Calculated properties

DFT-PBEsol gives Al₃As₃BiGa (R3m) an E_form of -0.2 eV per atom. DFT-PBEsol gives Hg₂SeTe (I-42d) an E_form of -0.2 eV per atom.